Simulation summary

Q: What does DFT (r2SCAN) give for Sb substituting for Ge (next to 6 Hf and 3 Pd) in HfPdGe (P31m) (1 in 9)?
A: The electronic DOS in a window of about ±0.4 eV centered on the Fermi energy is 0.312 states/eV per atom.

Q: What does DFT (r2SCAN) give for the (001) surface of NaFeGe2O6 pyroxene (d_slab = 10.5 Å) (remark: not the ground state)?
A: The magnetization M is 0.50 μB/atom.

Task: estimate the MS1 result for Pt on the Ru site (PtRu) in RuNi7 (Fm-3m) (1/4 substitution) (remark: doubtful: it includes the strain energy of another functional's geometry).
Answer: substitution energy -1.05 eV

Task: estimate the HSE03 result for a neutral Ir-on-Mn antisite defect (IrMn) in Hf3MnIr2 (P4/mmm) (cell size N_atoms = 24).
Answer: electronic DOS in a window of about ±0.4 eV centered on the Fermi energy 0.443 states/eV per atom

Q: What does hybrid DFT (HSE06) give for Ag7Al (P4/mmm) (remark: doubtful)?
A: The electronic DOS in a window of about ±0.4 eV centered on the Fermi energy is 0.262 states/eV per atom.

Q: What does DFT (r2SCAN) give for Ga substituting for Al (next to 4 Al, 2 Nb, 4 Ni and 4 Ru) in NbRu2NiAl2 (Amm2) (12.5% Ga)?
A: The a-axis length is 3.125 Å, the unit-cell parameter b is 4.200 Å, the lattice parameter c is 12.60 Å, the average bond length at the dopant site (14 nearest neighbors) is 2.783 Å and the atomic volume change ΔΩ/Ω_0 is 0.086 %.

Task: estimate the PBEsol+DMFT result for the (100) surface of Y2Pd2Cu3 (C2/m) (4.4 Å film).
Answer: highest long-lived on-site d-electron moment in the paramagnetic (PM) phase 0.000 Bohr magnetons, maximum short-time (τ = 0) d-shell moment 0.666 Bohr magnetons and m*/m_band 1.004

Q: What does hybrid DFT (HSE06) give for a (11-20) slab of Li2TlAsI6 (thickness: approx. 11 Å, indexing: ordered cell, substitution: Cl for outermost I) (remark: doubtful: a label or description may not fit the structure that was computed)?
A: The computed smallest direct gap is 2.458 eV.